Simulation summary

Compound	Case	Theory	Length of the new Sn-Si bond in the product [Å]	Length of the new Cl-Si bond in the product [Å]
bare Si(100), with buckled dimers (p(2×2))	reaction SnCl4 → SnCl3* + Cl*, 1.18 nm² cell	r2SCAN+rVV10	2.72	2.08